tetragonal LaPd₄Au₂ in I4/mmm; DFT (r2SCAN); Fermi-level density of states g(EF) in the presence of SOC 0.39 per eV per atom
monoclinic BaBeCl₄ in P2₁/m; r²SCAN+rVV10; barium electric field gradient (Vzz) -4.26 ×10²¹ V/m²; EFG asymmetry parameter η at the Ba site 0.35; Ba quadrupolar coupling magnitude 24.3 MHz; Ba NQR frequency ν_NQR (highest line) 12.4 MHz; beryllium electric field gradient (Vzz) -0.048 ×10²¹ V/m²; EFG asymmetry parameter η at the Be site 0.61
orthorhombic W₂RhB₂ in Immm; DFT (r2SCAN); unscreened intraband plasma energy 4.43 eV; minimum Drude plasma frequency over polarization directions 3.51 eV; solar energy absorption of an opaque layer 41 %; T_vis of a 10 nm film 17 %; spectral width of the indefinite-permittivity range 0.00 eV; average interband ε₂ between 800 and 2500 nm 39
orthorhombic Au₅Zn₃ in Immm; DFT (r2SCAN); Fermi-level DOS projected onto Au 5d orbitals (per eV per Au atom) 0.077; Fermi-level DOS projected onto Zn 3d orbitals (per eV per Zn atom) 0.005